DFT results

At the PBEsol on HSE06 geometries level, Ca on Al's site next to Zn on Al's site in wurtzite AlN (P63mc) (charge +1, spin 3/2, about Cs symmetry, nucleus: Al with 4 N at 1.85 to 1.95 Å, 1.95 Å from the atom with the most spin, mean of 2 alike) (remark: a state with opposed spins is lower; the ground state is unsure) shows a quadrupole coupling eQVzz/h of ²⁷Al of 8.82 MHz and a net spin on the atom (in its Voronoi cell) of 0.002 electrons.
At the r²SCAN+rVV10 level, the reaction Si-O + CH3OH → Si-OCH3 + H-O of one molecule with one Si-O bond in amorphous SiOCN with 11% H (modelled as Si40O40N18C10H14) (at one 1.6 Å bond picked as typical, with the attacked Si bonded to 3 O and 1 C, and the leaving O to 2 Si at an angle of 120° to the bond) (remark: barely checked against measurements; the glass is a bond-switching model; probably about 0.2 eV too low, to judge by coupled cluster on molecules; the attacked bond doesn't fully break; a higher saddle may lie on the way) shows a transition-state energy (relative to the free gas and the empty glass) of 2.16 eV and an activation barrier (from the molecule's lowest state beside the bond) of 2.97 eV.
According to DD-PBE0 on HSE06 geometries, the (Zn(Ga) + W(In)) complex in IGZO (InGaZnO4) (P2/m, No. 10) (Ga and Zn ordered in rows, charge +1, spin 1/2, on the In site with 6 O at a mean 2.19 Å, about C1 symmetry, nucleus: O with 1 W at 1.99 Å, 1 Zn at 2.07 Å and 2 In at 2.23 Å, 1.99 Å from the atom with the most spin) has an isotropic ¹⁷O hyperfine coupling a of -2.03 MHz, an axial ¹⁷O hyperfine coupling b (A∥ = a + 2b) of -6.05 MHz, a quadrupole coupling eQVzz/h of ¹⁷O of 1.27 MHz and a net spin on the atom (in its Voronoi cell) of 0.046 electrons.
According to HISS, the (H(i) + Al(Ga)) complex in gallium nitride (GaN) (net spin 1 μB at charge 0 and 0 μB at charge -1) (remark: one charge is never the lowest (negative U); the pair isn't bound at some charges; such values missed their lab check) has an emission width at 0 K (hole capture at charge -1) of 0.51 eV.
At the optB86b-vdW level, a bilayer of MoSSe (Se-Mo-S from the bottom) on MoSSe (S-Mo-Se from the bottom) midway between AbA BcB and AbA CaC stacking (at +4% biaxial strain, sites lettered from the bottom, anions in capitals) (remark: not checked against measurements; sensitive to the choice of valence shells) shows an energy relative to AbA BcB stacking of 17.97 meV per unit cell and an interlayer spacing between the facing atomic planes of 3.268 Å.
At the r²SCAN+rVV10 + harmonic transition-state theory on rescaled r²SCAN geometries and vibrations level, C migration by the interstitial mechanism in TaSi2 (P6222) (in the fastest direction, along [001]) (remark: not checked against measurements; most of the impurity would be trapped at vacancies, so a measured diffusivity would be lower) shows a log10 of the diffusivity in m²/s (100 °C) of -16.5, a log10 of the diffusivity in m²/s (400 °C) of -11.7, a log10 of the diffusivity in m²/s (800 °C) of -9.5, an activation energy of diffusion (Arrhenius slope at 400 °C) of 0.79 eV and a log10 of the diffusion prefactor D0 in m²/s (400 °C) of -5.8.
According to optB86b-vdW on r²SCAN geometries, V migration by the interstitial mechanism in Ti5Si3 (P63/mcm) (remark: not checked against measurements) has a migration barrier (along [001]) of 0.40 eV, a migration barrier (in all three dimensions) of 2.24 eV and a solution energy at the highest saddle (against bulk V) of 2.65 eV.
According to r²SCAN with half a core hole, an O atom (neighbours In at 2.05 Å (which has 6 O), In at 2.05 Å (5 O), In at 2.15 Å (6 O)) in non-crystalline In2O3 (defect-free, quenched sample 6, 1 eV broadening, energy scale calibrated to ZnO's measured peak) (remark: not checked against measurements; a learned potential made the glass) has a peak cross-section of the O K-edge absorption (1st of 3 peaks) of 0.96 Mb, a peak cross-section of the O K-edge absorption (2nd of 3 peaks) of 1.01 Mb and a peak cross-section of the O K-edge absorption (3rd of 3 peaks) of 0.98 Mb.